crystal, case, functional, remark, result
Ir(Me-amd)(CO)2 adsorbed on Ir(111) precovered with 6.2 CH3 per nm², "1.61 nm² cell, Me-amd: N,N'-dimethylacetamidinate", optB88-vdW//rev-vdW-DF2, the same calculation in rev-vdW-DF2 missed its lab check on clean surfaces, adsorption energy (negative if bound) -1.80 eV; change in adsorption energy from the clean surface (positive if weaker) 1.56 eV
"In-Ga-Zn oxide (amorphous, 3:1:2 metal atomic ratio)", "Zn atom (bonded to 4 O; 3.57 Å from the defect) at an O vacancy holding one H (charge -1; as H on metal; the missing O was bonded to 1 In and 2 Zn; nearest metals Zn at 1.8 Å, In at 1.9 Å, Zn at 1.9 Å, In at 3.1 Å and Ga at 3.5 Å)", LAK on r2SCAN geometries, "such values missed their lab check; a learned potential made the glass; it may ionize in a larger cell; metals trap two of the electrons, and in HSE06 such forms are almost never as stable as charge +1", quadrupole coupling C_Q of ⁶⁷Zn -28.4 MHz